MoNi2Zn (P4/mmm), (110) surface, 11.1 Å film by BEEF-vdW → density of electronic states g(E) within roughly 0.2 eV on either side of the Fermi level 0.730 states/eV per atom